PBEsol predicts that HfZrW3Ti3Si8 (space group Pmm2) (remark: doubtful: it includes the strain energy of another functional's geometry) has an energy of mixing from Zr2W3Ti3Si8 and Hf2W3Ti3Si8 in the Pmm2 structure of -0.685 meV/atom.